DFT results

2H-tin(IV) sulfide [P-3m1, trigonal], under an applied pressure of 1 GPa by r2SCAN+D3(BJ) => volume 22.2 Å³ per atom
CdCl2-type cadmium(II) bromide [R-3m, rhombohedral], +2.4% biaxial strain in (0001), no Poisson relaxation by HSE06@PBE => calculated smallest direct gap 3.752 eV [experiment: unstrained CdBr2 (R-3m): band gap 4.5 eV]